Calculated properties

compound & symmetry & system & theory & remark & result \\
\hline
melt-quenched amorphous In$_{2}$O$_{3}$ & - & Ni interstitial defect, site-averaged & HSE06 & this method missed its lab check; a learned potential made the glass; only 2 of 6 sites gave a value & vertical charge transition level above the VBM, charge +4 to +3 1.28 eV; energy separation from the vertical +4 → +3 level up to the conduction band edge 0.88 eV \\
hexagonal Mg(0001) grown on grossite CaAl$_{4}$O$_{7}$(11$\bar{1}$) & - & - & r2SCAN+rVV10 & - & interface dipole (ID) -0.07 eV \\
Ti$_{3}$MnFe$_{4}$ & P4/mmm & - & r2SCAN + SOC & - & local orbital moment on Mn for spin quantisation along the c axis 0.006 Bohr magnetons; μ$_{orb}$ of Mn (spins ∥ a) -0.001 Bohr magnetons \\
Ca$_{8}$Zn$_{2}$Ga & Cm & - & r2SCAN & - & principal component of the electric field gradient at the zinc site -1.28 ×10²¹ V/m²; EFG asymmetry (Zn) 0.76; magnitude of the Zn quadrupole coupling constant 3.78 MHz; highest NQR transition frequency for Zn 1.04 MHz; principal component of the electric field gradient at the gallium site 6.95 ×10²¹ V/m²; EFG asymmetry (Ga) 0.12 \\
Na$_{4}$UZr$_{3}$Te$_{8}$ & R$\bar{3}$m & - & r2SCAN+rVV10 & - & mean atoms-in-molecules (AIM) basin volume for Na 9.8 Å³; mean atoms-in-molecules (AIM) basin volume for U 23.1 Å³; mean atoms-in-molecules (AIM) basin volume for Zr 16.5 Å³; mean atoms-in-molecules (AIM) basin volume for Te 43.5 Å³ \\
ThCuPO & P4/nmm & p-type conduction & r2SCAN + SOC & The undoped crystal's own electrons and holes change the coefficient by 10 μV/K or more up to 10²⁰ per cm³ at 300 K, up to 10²⁰ at 600 K and up to 10²⁰ at 900 K, and the second set's often at heavier doping and lower temperature too. Those values, of which some even have their sign reversed, hang on the overlap, and on giving electrons and holes the same relaxation time. r2SCAN can close a real gap & Seebeck coefficient S at T = 600 K and doping concentration 1e+18 cm⁻³ -1 μV/K \\
potassium neodymium tungstate & C2/m & - & r2SCAN & - & polaron-renormalized electron effective mass 8.4 m0 \\
CsPu(PO4)2 & P-3 & - & HSE06 & - & calculated energy gap 2.18 eV \\